Calculated properties

At the HSE06 + SOC level, p-type carriers in FeSi-type PdGa shows a Seebeck coefficient at 600 K (doping 1e+18 per cm³) of 16 μV/K, a Seebeck coefficient at 600 K (doping 1e+19 per cm³) of 16 μV/K, a Seebeck coefficient at 600 K (doping 1e+20 per cm³) of 16 μV/K and a Seebeck coefficient at 600 K (doping 1e+21 per cm³) of 17 μV/K.
According to r2SCAN + SOC, n-type carriers in Cs3 H1 O8 Se2 [C2/m] has a Seebeck coefficient at 600 K (doping 1e+18 per cm³) of -510 μV/K, a Seebeck coefficient at 600 K (doping 1e+19 per cm³) of -314 μV/K and a Seebeck coefficient at 600 K (doping 1e+20 per cm³) of -137 μV/K.
At the r2SCAN + SOC level, n-type carriers in S3 Sc2 [Fddd] shows a Seebeck coefficient at 600 K (doping 1e+18 per cm³) of -618 μV/K, a Seebeck coefficient at 600 K (doping 1e+19 per cm³) of -420 μV/K, a Seebeck coefficient at 600 K (doping 1e+20 per cm³) of -229 μV/K and a Seebeck coefficient at 600 K (doping 1e+21 per cm³) of -71 μV/K.
According to HSE06 + SOC, p-type carriers in O6 Sr1 Te1 Zr1 [P$\bar{3}$1c] has a Seebeck coefficient at 600 K (doping 1e+18 per cm³) of 807 μV/K, a Seebeck coefficient at 600 K (doping 1e+19 per cm³) of 608 μV/K, a Seebeck coefficient at 600 K (doping 1e+20 per cm³) of 410 μV/K and a Seebeck coefficient at 600 K (doping 1e+21 per cm³) of 216 μV/K.
According to HSE06 + SOC, n-type carriers in claudetite (As$_{2}$O$_{3}$) [P2$_{1}$/c] has a Seebeck coefficient at 600 K (doping 1e+18 per cm³) of -639 μV/K, a Seebeck coefficient at 600 K (doping 1e+19 per cm³) of -441 μV/K, a Seebeck coefficient at 600 K (doping 1e+20 per cm³) of -249 μV/K and a Seebeck coefficient at 600 K (doping 1e+21 per cm³) of -95 μV/K.
At the HSE06 + SOC level, n-type carriers in Ba1 O8 Ti1 V2 [C2/m] shows a Seebeck coefficient at 600 K (doping 1e+18 per cm³) of -628 μV/K, a Seebeck coefficient at 600 K (doping 1e+19 per cm³) of -430 μV/K, a Seebeck coefficient at 600 K (doping 1e+20 per cm³) of -236 μV/K and a Seebeck coefficient at 600 K (doping 1e+21 per cm³) of -65 μV/K.
According to HSE06 + SOC, holes in HgIn2Se4 [I-4] has a Seebeck coefficient at 600 K (doping 1e+18 per cm³) of 592 μV/K, a Seebeck coefficient at 600 K (doping 1e+19 per cm³) of 398 μV/K, a Seebeck coefficient at 600 K (doping 1e+20 per cm³) of 226 μV/K and a Seebeck coefficient at 600 K (doping 1e+21 per cm³) of 98 μV/K.
At the HSE06 + SOC level, n-type carriers in Al3 As1 Te3 [Cm] shows a Seebeck coefficient at 600 K (doping 1e+18 per cm³) of -570 μV/K, a Seebeck coefficient at 600 K (doping 1e+19 per cm³) of -374 μV/K, a Seebeck coefficient at 600 K (doping 1e+20 per cm³) of -192 μV/K and a Seebeck coefficient at 600 K (doping 1e+21 per cm³) of -72 μV/K.
At the r2SCAN + SOC level, holes in Cu2MgSe2 [R-3m] (remark: The undoped crystal's own electrons and holes change the coefficient by 10 μV/K or more up to 10¹⁸ per cm³ at 600 K and up to 10¹⁹ at 900 K, and the second set's often at heavier doping and lower temperature too. Those values, of which some even have their sign reversed, hang on the gap, and on giving electrons and holes the same relaxation time. r2SCAN usually makes a gap too narrow. HSE06 gives these bands a gap of 1.27 eV) shows a Seebeck coefficient at 600 K (doping 1e+18 per cm³) of 718 μV/K, a Seebeck coefficient at 600 K (doping 1e+19 per cm³) of 534 μV/K, a Seebeck coefficient at 600 K (doping 1e+20 per cm³) of 343 μV/K and a Seebeck coefficient at 600 K (doping 1e+21 per cm³) of 170 μV/K.
At the r2SCAN + SOC level, electrons in gamma-P3N5 [Imm2] shows a Seebeck coefficient at 600 K (doping 1e+18 per cm³) of -674 μV/K, a Seebeck coefficient at 600 K (doping 1e+19 per cm³) of -476 μV/K, a Seebeck coefficient at 600 K (doping 1e+20 per cm³) of -279 μV/K and a Seebeck coefficient at 600 K (doping 1e+21 per cm³) of -98 μV/K.
According to r2SCAN + SOC, electrons in Ba3CaGe2 [Ibam] (remark: The undoped crystal's own electrons and holes change the coefficient by 10 μV/K or more up to 10¹⁸ per cm³ at 300 K, up to 10¹⁹ at 600 K and up to 10²⁰ at 900 K, and the second set's often at heavier doping and lower temperature too. Those values hang on the gap, and on giving electrons and holes the same relaxation time. r2SCAN usually makes a gap too narrow. HSE06 gives these bands a gap of 0.33 eV) has a Seebeck coefficient at 600 K (doping 1e+18 per cm³) of -90 μV/K, a Seebeck coefficient at 600 K (doping 1e+19 per cm³) of -182 μV/K, a Seebeck coefficient at 600 K (doping 1e+20 per cm³) of -100 μV/K and a Seebeck coefficient at 600 K (doping 1e+21 per cm³) of -66 μV/K.
According to HSE06 + SOC, electrons in ThB2O5 [C2/c] has a Seebeck coefficient at 600 K (doping 1e+18 per cm³) of -562 μV/K, a Seebeck coefficient at 600 K (doping 1e+19 per cm³) of -367 μV/K, a Seebeck coefficient at 600 K (doping 1e+20 per cm³) of -190 μV/K and a Seebeck coefficient at 600 K (doping 1e+21 per cm³) of -72 μV/K.
According to HSE06 + SOC, p-type carriers in stephanite (Ag$_{5}$SbS$_{4}$) has a Seebeck coefficient at 600 K (doping 1e+18 per cm³) of 676 μV/K, a Seebeck coefficient at 600 K (doping 1e+19 per cm³) of 478 μV/K, a Seebeck coefficient at 600 K (doping 1e+20 per cm³) of 284 μV/K and a Seebeck coefficient at 600 K (doping 1e+21 per cm³) of 106 μV/K.
At the r2SCAN + SOC level, n-type carriers in CuPt-ordered Ga$_{2}$AsP shows a Seebeck coefficient at 600 K (doping 1e+18 per cm³) of -553 μV/K, a Seebeck coefficient at 600 K (doping 1e+19 per cm³) of -363 μV/K, a Seebeck coefficient at 600 K (doping 1e+20 per cm³) of -202 μV/K and a Seebeck coefficient at 600 K (doping 1e+21 per cm³) of -93 μV/K.
According to HSE06 + SOC, p-type carriers in Ca1 O5 Ti2 [C2] (remark: The holes are so heavy that they may hop rather than move in bands, which the calculation assumes) has a Seebeck coefficient at 600 K (doping 1e+18 per cm³) of 743 μV/K, a Seebeck coefficient at 600 K (doping 1e+19 per cm³) of 545 μV/K, a Seebeck coefficient at 600 K (doping 1e+20 per cm³) of 346 μV/K and a Seebeck coefficient at 600 K (doping 1e+21 per cm³) of 139 μV/K.
According to r2SCAN + SOC, p-type carriers in Ga1 Se2 [P$\bar{1}$] (remark: The undoped crystal's own electrons and holes change the coefficient by 10 μV/K or more up to 10¹⁸ per cm³ at 600 K and up to 10¹⁹ at 900 K, and the second set's often at heavier doping and lower temperature too. Those values, of which some even have their sign reversed, hang on the gap, and on giving electrons and holes the same relaxation time. r2SCAN usually makes a gap too narrow. HSE06 gives these bands a gap of 1.34 eV) has a Seebeck coefficient at 600 K (doping 1e+18 per cm³) of 662 μV/K, a Seebeck coefficient at 600 K (doping 1e+19 per cm³) of 540 μV/K, a Seebeck coefficient at 600 K (doping 1e+20 per cm³) of 343 μV/K and a Seebeck coefficient at 600 K (doping 1e+21 per cm³) of 148 μV/K.
According to HSE06 + SOC, n-type carriers in Ge1 O5 Sc2 [C2/c] has a Seebeck coefficient at 600 K (doping 1e+18 per cm³) of -534 μV/K, a Seebeck coefficient at 600 K (doping 1e+19 per cm³) of -338 μV/K, a Seebeck coefficient at 600 K (doping 1e+20 per cm³) of -156 μV/K and a Seebeck coefficient at 600 K (doping 1e+21 per cm³) of -45 μV/K.
According to r2SCAN + SOC, n-type carriers in In1 O8 P2 Y1 [I$\bar{4}$m2] has a Seebeck coefficient at 600 K (doping 1e+18 per cm³) of -506 μV/K, a Seebeck coefficient at 600 K (doping 1e+19 per cm³) of -310 μV/K and a Seebeck coefficient at 600 K (doping 1e+20 per cm³) of -135 μV/K.
At the HSE06 + SOC level, p-type carriers in Hf2 N2 S1 [P$\bar{3}$m1] shows a Seebeck coefficient at 600 K (doping 1e+18 per cm³) of 487 μV/K, a Seebeck coefficient at 600 K (doping 1e+19 per cm³) of 292 μV/K and a Seebeck coefficient at 600 K (doping 1e+20 per cm³) of 126 μV/K.
According to r2SCAN + SOC, electrons in MoNiP8 [P-31c] (remark: The undoped crystal's own electrons and holes change the coefficient by 10 μV/K or more up to 10²⁰ per cm³ at 300 K, up to 10²¹ at 600 K and up to 10²¹ at 900 K, and the second set's often at heavier doping and lower temperature too. Those values, of which some even have their sign reversed, hang on the overlap, and on giving electrons and holes the same relaxation time. r2SCAN can close a real gap. HSE06 gives these bands no gap) has a Seebeck coefficient at 600 K (doping 1e+18 per cm³) of 9 μV/K, a Seebeck coefficient at 600 K (doping 1e+19 per cm³) of 8 μV/K, a Seebeck coefficient at 600 K (doping 1e+20 per cm³) of 1 μV/K and a Seebeck coefficient at 600 K (doping 1e+21 per cm³) of -41 μV/K.
According to r2SCAN + SOC, n-type carriers in Be1 F4 K1 Li1 [P6$_{3}$] has a Seebeck coefficient at 600 K (doping 1e+18 per cm³) of -530 μV/K, a Seebeck coefficient at 600 K (doping 1e+19 per cm³) of -334 μV/K and a Seebeck coefficient at 600 K (doping 1e+20 per cm³) of -152 μV/K.
According to HSE06 + SOC, n-type carriers in Al3 B1 C1 [P6$_{3}$/mmc] has a Seebeck coefficient at 600 K (doping 1e+18 per cm³) of -532 μV/K, a Seebeck coefficient at 600 K (doping 1e+19 per cm³) of -336 μV/K, a Seebeck coefficient at 600 K (doping 1e+20 per cm³) of -157 μV/K and a Seebeck coefficient at 600 K (doping 1e+21 per cm³) of -58 μV/K.
At the r2SCAN + SOC level, n-type carriers in stannite Ag$_{2}$CdGeSe$_{4}$ [I$\bar{4}$2m] (remark: The undoped crystal's own electrons and holes change the coefficient by 10 μV/K or more up to 10¹⁸ per cm³ at 600 K and up to 10¹⁹ at 900 K, and the second set's often at heavier doping and lower temperature too. Those values hang on the gap, and on giving electrons and holes the same relaxation time. r2SCAN usually makes a gap too narrow. HSE06 gives these bands a gap of 0.81 eV) shows a Seebeck coefficient at 600 K (doping 1e+18 per cm³) of -200 μV/K and a Seebeck coefficient at 600 K (doping 1e+19 per cm³) of -110 μV/K.
According to r2SCAN + SOC, electrons in Cs2AgBiCl6 double perovskite [Fm-3m] has a Seebeck coefficient at 600 K (doping 1e+18 per cm³) of -652 μV/K, a Seebeck coefficient at 600 K (doping 1e+19 per cm³) of -454 μV/K, a Seebeck coefficient at 600 K (doping 1e+20 per cm³) of -261 μV/K and a Seebeck coefficient at 600 K (doping 1e+21 per cm³) of -82 μV/K.
According to r2SCAN + SOC, p-type carriers in Ag1 Au1 In2 O4 [P$\bar{6}$m2] (remark: The undoped crystal's own electrons and holes change the coefficient by 10 μV/K or more up to 10²⁰ per cm³ at 300 K, up to 10²¹ at 600 K and up to 10²¹ at 900 K, and the second set's often at heavier doping and lower temperature too. Those values hang on the overlap, and on giving electrons and holes the same relaxation time. r2SCAN can close a real gap. HSE06 gives these bands a gap of 0.59 eV) has a Seebeck coefficient at 600 K (doping 1e+18 per cm³) of 36 μV/K, a Seebeck coefficient at 600 K (doping 1e+19 per cm³) of 41 μV/K, a Seebeck coefficient at 600 K (doping 1e+20 per cm³) of 80 μV/K and a Seebeck coefficient at 600 K (doping 1e+21 per cm³) of 122 μV/K.
At the HSE06 + SOC level, n-type carriers in P3 Sb1 Sn2 Zn2 [C2] shows a Seebeck coefficient at 600 K (doping 1e+18 per cm³) of -359 μV/K, a Seebeck coefficient at 600 K (doping 1e+19 per cm³) of -205 μV/K and a Seebeck coefficient at 600 K (doping 1e+20 per cm³) of -126 μV/K.
At the r2SCAN + SOC level, p-type carriers in Au1 P1 Sr2 [P2$_{1}$/m] (remark: The undoped crystal's own electrons and holes change the coefficient by 10 μV/K or more up to 10¹⁹ per cm³ at 900 K, and the second set's often at heavier doping and lower temperature too. Those values hang on the gap, and on giving electrons and holes the same relaxation time. r2SCAN usually makes a gap too narrow. HSE06 gives these bands a gap of 1.18 eV) shows a Seebeck coefficient at 600 K (doping 1e+18 per cm³) of 704 μV/K, a Seebeck coefficient at 600 K (doping 1e+19 per cm³) of 506 μV/K, a Seebeck coefficient at 600 K (doping 1e+20 per cm³) of 315 μV/K and a Seebeck coefficient at 600 K (doping 1e+21 per cm³) of 154 μV/K.
At the HSE06 + SOC level, holes in K3ReO2(CN)4 [P-1] (remark: The holes are so heavy that they may hop rather than move in bands, which the calculation assumes) shows a Seebeck coefficient at 600 K (doping 1e+18 per cm³) of 774 μV/K, a Seebeck coefficient at 600 K (doping 1e+19 per cm³) of 576 μV/K, a Seebeck coefficient at 600 K (doping 1e+20 per cm³) of 376 μV/K and a Seebeck coefficient at 600 K (doping 1e+21 per cm³) of 168 μV/K.
At the HSE06 + SOC level, p-type carriers in As1 Be2 P3 Sn2 [C2] shows a Seebeck coefficient at 600 K (doping 1e+18 per cm³) of 525 μV/K, a Seebeck coefficient at 600 K (doping 1e+19 per cm³) of 334 μV/K, a Seebeck coefficient at 600 K (doping 1e+20 per cm³) of 175 μV/K and a Seebeck coefficient at 600 K (doping 1e+21 per cm³) of 72 μV/K.
At the r2SCAN + SOC level, p-type carriers in Cs1 H4 Li1 N2 [P6$_{2}$22] (remark: The holes are so heavy that they may hop rather than move in bands, which the calculation assumes) shows a Seebeck coefficient at 600 K (doping 1e+18 per cm³) of 792 μV/K, a Seebeck coefficient at 600 K (doping 1e+19 per cm³) of 594 μV/K, a Seebeck coefficient at 600 K (doping 1e+20 per cm³) of 395 μV/K and a Seebeck coefficient at 600 K (doping 1e+21 per cm³) of 190 μV/K.
At the r2SCAN + SOC level, p-type carriers in Ag2 Hg1 S2 Se2 Sn1 [Fmm2] (remark: The undoped crystal's own electrons and holes change the coefficient by 10 μV/K or more up to 10¹⁹ per cm³ at 300 K, up to 10²⁰ at 600 K and up to 10²⁰ at 900 K, and the second set's often at heavier doping and lower temperature too. Those values, of which some even have their sign reversed, hang on the gap, and on giving electrons and holes the same relaxation time. r2SCAN usually makes a gap too narrow. HSE06 gives these bands a gap of 0.59 eV) shows a Seebeck coefficient at 600 K (doping 1e+18 per cm³) of -49 μV/K, a Seebeck coefficient at 600 K (doping 1e+19 per cm³) of 76 μV/K, a Seebeck coefficient at 600 K (doping 1e+20 per cm³) of 242 μV/K and a Seebeck coefficient at 600 K (doping 1e+21 per cm³) of 130 μV/K.
At the r2SCAN + SOC level, n-type carriers in Ba1 Mo1 N2 O1 [C222$_{1}$] (remark: The undoped crystal's own electrons and holes change the coefficient by 10 μV/K or more up to 10¹⁸ per cm³ at 900 K, and the second set's often at heavier doping and lower temperature too. Those values hang on the gap, and on giving electrons and holes the same relaxation time. r2SCAN usually makes a gap too narrow. HSE06 gives these bands a gap of 1.85 eV) shows a Seebeck coefficient at 600 K (doping 1e+18 per cm³) of -612 μV/K, a Seebeck coefficient at 600 K (doping 1e+19 per cm³) of -414 μV/K, a Seebeck coefficient at 600 K (doping 1e+20 per cm³) of -222 μV/K and a Seebeck coefficient at 600 K (doping 1e+21 per cm³) of -81 μV/K.